1. amorphous InGaZnO4 (cooled at 270 K/ps), In atom (bonded to 6 O; 3.98 Å from the defect) at an O vacancy (charge +2; the missing O was bonded to 2 In and 2 Zn; nearest metals In at 2.2 Å, In at 2.4 Å, Zn at 2.7 Å, Zn at 2.9 Å and Zn at 3.1 Å): LAK on r2SCAN geometries (remark: such values missed their lab check, which had only other elements; a learned potential made the glass; the sign means little, as η is near 1) C_Q(¹¹⁵In) -260 MHz